DFT results

Ir(111) surface, no adsorbates or surface termination groups, reaction WF5* → WF4* + F* (further dissociation; following WF6 → WF5* + F*; the grafted W is bonded to three Ir of the surface), 1.02 nm² slab cell; r2SCAN+rVV10; W-F distance at the transition state (a bond that the reaction breaks): 2.62 Å; lower bound on the transition state's imaginary frequency: 93 cm-1
bare Mo(110), reaction WF4* → WF3* + F* (further dissociation; following WF6 → WF5* + F* and then WF5* → WF4* + F*; the grafted W is bonded to four Mo of the surface), 1.12 nm² cell; r2SCAN+rVV10; W-F distance at the transition state (a bond that the reaction breaks): 2.50 Å; lower bound on the transition state's imaginary frequency: 168 cm-1
W(110) with a terrace F density of 3.5 per nm², etch step *WF2 + *F → WF3(g) (the W is an adatom, and takes F from the terrace), lateral cell area of 1.13 nm²; r2SCAN+rVV10; W-F distance at the transition state (a bond that the reaction forms): 2.30 Å; W-F distance at the transition state (a bond that the reaction breaks, shorter of two): 2.73 Å; W-F distance at the transition state (a bond that the reaction breaks, longer of two): 4.22 Å; lower bound on the transition state's imaginary frequency: 164 cm-1